HSE06 gives Pd on Al's site in α-Al2O3 [R-3c] (charge -1, spin 1, about C3 symmetry, nucleus: Al with 6 O at 1.79 to 2.01 Å, 3.22 Å from the atom with the most spin, mean of 3 alike) (remark: the isotropic part lacks core polarization) a principal ²⁷Al hyperfine value (smallest in size) of -0.69 MHz, a principal ²⁷Al hyperfine value (middle in size) of -1.85 MHz and a principal ²⁷Al hyperfine value (largest in size) of -2.25 MHz.